[VASP (HSE06 single points, Freysoldt)] neighboring F–Sr pair in HfO2 with F in fourfold coordination at Δμ(O) = −1.6 eV (remark: Fermi level 2 eV below the conduction edge): formation energy = 0.400 eV